Calculated properties

According to SCAN, TaW2MoSe8 (P-6m2) has a D(E) averaged from about 0.4 eV below to about 0.4 eV above EF of 0.194 states/eV per atom.